Calculated properties

## Cu5CoSn2 (Pmm2), at 2.5 GPa
BLYP results
density of states at the Fermi level: 0.547 states/eV per atom

## Sr<sub>2</sub>HfTiO<sub>6</sub> (Amm2, orthorhombic), uniaxial strain ∥ [100]: -1.2%
MACE-MPA-0 (machine-learned potential) results
energy relative to the unstrained cell: 1.482 meV/atom
uniaxial stress, positive in tension: -2.951 GPa